First-principles data

orthorhombic Bi2SO6 (space group Ccce, no. 68); r2SCAN+D4; lowest optical phonon at the zone centre (negative if imaginary) -25.79 cm⁻¹; mean electronic relative permittivity 4.795; long-wavelength refractive index (mean over directions) 2.190